ordered Mg0.8Zn0.2O (space group C2/m, no. 12), (100)-oriented surface, 8.6 Å film / PBEsol / specific surface energy: 3.09 J/m²
Sb2Te3 (space group R-3m, no. 166), 2D form, 3 layers / LDA / IP: 4.67 eV
TiPdGe (space group P-62m) / PBEsol / E_form: -0.75 eV per atom
Ga3Al2Sb5 (space group Imm2), (100) surface, 6.5 Å film / PBE / computed band-gap energy: 0.00 eV; vs observed: Al0.4Ga0.6Sb (alloy, F-43m): band gap 1.16 eV (300 K, cast ingot, p-type 8.6e17 to 2.8e18 cm-3, optical)
In2PSb, (11-20) film, about 9 Å thick ({110} on the underlying cubic axes), with Bi for the outermost Sb / PBEsol / computed band-gap energy: 0.87 eV
Y2TaNbO8 (space group C2, no. 5), N atom occupying an O lattice site (site 4 of 4), 1 in 16 / PBEsol / total spin moment m_s of the cell: 1 μ_B / largest atomic spin magnetic moment: 0.514 μ_B
AlSc2InN4 (space group I4/mmm, no. 139), S atom occupying a N lattice site (next to 1 Al, 1 In and 4 Sc), 1 in 16 / PBEsol / substitutional energy: 1.79 eV
Sn2PtSSe5, In atom occupying a Sn lattice site (next to 1 S and 5 Se) in a sheet, 25% In / PBEsol (remark: doubtful) / vacuum work function: 5.88 eV
Na2S (space group Pnma, no. 62) / HSE06 / computed E_g (direct): 3.146 eV
ScAl3Ga4O12 (space group R3, no. 146) / PBEsol / E_form: -2.58 eV per atom
MgTiO3, (0001) surface slab, about 9 Å thick, with Ge for the outermost Mg / HSE03 / computed E_g (direct): 3.544 eV
HfSiO4 (space group F-43m, no. 216), (110)-oriented surface, 5.9 Å film / PBE / IP: 7.69 eV